[r2SCAN] La3Pd3Au2 (P-62m): La-site Vzz = -4.36 ×10²¹ V/m², η of the EFG at La = 0.24, La quadrupolar coupling constant CQ (absolute value) = 21.7 MHz, highest nuclear quadrupole resonance frequency of lanthanum = 4.62 MHz, Pd-site Vzz = -20.7 ×10²¹ V/m², η of the EFG at Pd = 0.55